Computed values

Task: estimate the r2SCAN result for boundary diffusion of the substitutional-Ti/Rh-site-vacancy pair along the Σ3 (112) symmetric tilt boundary with [11̄0] tilt axis in CsCl-type RhAl (remark: not checked against measurements; not relaxed in its magnetic state).
Answer: point-defect segregation energy from bulk RhAl (negative if exothermic) -0.96 eV